We ran LAK on r2SCAN geometries on an In atom (with a share of the trapped electrons; neighbours O at 2.19, 2.45 and 2.45 Å; nearest metal Ga at 2.81 Å; 2.55 Å from the defect) at an O vacancy holding one H (charge -1; as H on metal; the missing O was bonded to 1 Ga and 2 Zn; nearest metals Ga at 1.8 Å, Zn at 2.1 Å, In at 2.5 Å, Zn at 3.0 Å and Zn at 3.4 Å) in non-crystalline InGaZnO₄ (remark: such values missed their lab check, which had only other elements; a learned potential made the glass; metals trap two of the electrons, and in HSE06 such forms are almost never as stable as charge +1; includes a lasting rearrangement of the glass) and found that its quadrupole coupling C_Q of ¹¹⁵In is -391 MHz and its field-gradient asymmetry η is 0.20.
When hexafluorobutadiene adsorbed on α-quartz SiO2(0001) with 9.7 geminal silanols per nm² (coverage 0.70 per nm², intact) is calculated with r2SCAN+rVV10 (remark: this method missed its lab check), the adsorption energy (negative if bound) is -0.47 eV.